Task: estimate the r²SCAN result for Sc5P4Se (I4/m).
Answer: Fermi-level DOS projected onto Sc 3d orbitals (per eV per Sc atom) 0.32, Fermi-level DOS projected onto P 3p orbitals (per eV per P atom) 0.053 and Fermi-level DOS projected onto Se 4p orbitals (per eV per Se atom) 0.040

Task: estimate the r²SCAN result for Ba13In2 (P-1).
Answer: Fermi-level DOS projected onto Ba 5d orbitals (per eV per Ba atom) 0.68, Fermi-level DOS projected onto In 5s orbitals (per eV per In atom) 0.013 and Fermi-level DOS projected onto In 5p orbitals (per eV per In atom) 0.60

Task: estimate the r²SCAN result for AlZn4Ag (C2/c).
Answer: Fermi-level DOS projected onto Ag 4d orbitals (per eV per Ag atom) 0.034, Fermi-level DOS projected onto Zn 3d orbitals (per eV per Zn atom) 0.006 and Fermi-level DOS projected onto Al 3p orbitals (per eV per Al atom) 0.28

Task: estimate the r2SCAN+rVV10 result for Ti2ZrTe4 (C2/m).
Answer: Fermi-level DOS projected onto Zr 4d orbitals (per eV per Zr atom) 0.91, Fermi-level DOS projected onto Ti 3d orbitals (per eV per Ti atom) 0.88, Fermi-level DOS projected onto Te 5s orbitals (per eV per Te atom) 0.006 and Fermi-level DOS projected onto Te 5p orbitals (per eV per Te atom) 0.073

Q: What does r²SCAN give for TlTb2 (Pmmn)?
A: The Fermi-level DOS projected onto Tb 5d orbitals (per eV per Tb atom) is 0.55, the Fermi-level DOS projected onto Tl 6s orbitals (per eV per Tl atom) is 0.007 and the Fermi-level DOS projected onto Tl 6p orbitals (per eV per Tl atom) is 0.18.

Q: What does r²SCAN give for Al8Mn4Tm (I4/mmm)?
A: The Fermi-level DOS projected onto Tm 5d orbitals (per eV per Tm atom) is 0.27, the Fermi-level DOS projected onto Mn 3d orbitals (per eV per Mn atom) is 0.49 and the Fermi-level DOS projected onto Al 3p orbitals (per eV per Al atom) is 0.11.

Q: What does r²SCAN give for Ni3Ce (P63/mmc)?
A: The Fermi-level DOS projected onto Ce 5d orbitals (per eV per Ce atom) is 0.49, the Fermi-level DOS projected onto Ce 4f orbitals (per eV per Ce atom) is 1.37 and the Fermi-level DOS projected onto Ni 3d orbitals (per eV per Ni atom) is 0.45.

Q: What does r²SCAN give for Pd2AgZn5 (I4/mmm)?
A: The Fermi-level DOS projected onto Pd 4d orbitals (per eV per Pd atom) is 0.19, the Fermi-level DOS projected onto Ag 4d orbitals (per eV per Ag atom) is 0.040 and the Fermi-level DOS projected onto Zn 3d orbitals (per eV per Zn atom) is 0.006.